Calculated properties

We ran transition-state theory on optB88-vdW//r2SCAN+rVV10 on the reaction Ru(acac)(CO)2* + H2 → RuH(CO)2* + Hacac on TiN(111), with a full layer of O in the places of the next N, and H on one O in three, carrying the product of O-H* + Ru(acac)2(CO)2 → O-Ru(acac)(CO)2* + Hacac (1.62 nm² periodic slab, gas held at 10 Pa) (remark: not checked against measurements; the precursor's own reaction is doubtful) and found that its Arrhenius activation energy of the reaction from the adsorbed state (250 °C) is 1.12 eV, its log10 of the rate constant of the reaction from the adsorbed state in s⁻¹ (250 °C) is -0.6, its log10 of the reverse rate constant in s⁻¹ (250 °C) is 9.4 and its log10 of the reaction probability per collision (250 °C) is -13.4.